DFT results

Crystal  Space group  Case  Method  Remark  Highest zone-center phonon [cm⁻¹]
Cd2AsCl  #156  -1% uniaxial strain parallel to [0001]  PW91  without LO-TO splitting  203
In3AgAs2Se2  #115  -  PET-OMAD-S (machine-learned potential)  without LO-TO splitting  219